Calculated properties

compound; system; method; remark; E_coads (both molecules before reaction, negative when bound) [eV]; reaction energy from separated reactants to separated products [eV]; ΔE_rxn from isolated reactants to adsorbed products (before desorption) [eV]; E_des of the gaseous product [eV]
amorphous SiO2 with 4.1 F per nm²; "etch step (*O)2SiF2 + HF(g) + H2O(g) → (*O)SiF3 + *OH + H2O(g) (HF breaking the Si-O back bond, with H2O as the proton's relay; once the site has reacted with 1 HF), at the Si that starts bonded to F at 1.56, F at 1.57, O at 1.60 and O at 1.60 Å, whose 1.60 Å bond breaks, 1.45 nm² cell"; HSE06-D3(BJ)//r2SCAN+rVV10 with a CCSD(T) cluster correction; "not checked against measurements; one patch of a glass that a learned potential made; one site of one small amorphous model; the surface is metastable, as it has a lower form"; -0.81; -0.60; -1.06; 0.47